{"compound": "silicon (Si)", "system": "complex of interstitial iron and substitutional gold, charge q = -1, electron spin 2, symmetry ≈ Cs", "method": "DFT-HSE06", "remark": "the ground state is unsure", "integrated spin density summed over all Au sites [electrons]": 0.12, "integrated spin density summed over all Fe sites [electrons]": 3.00, "integrated spin density summed over all Si sites [electrons]": 0.89}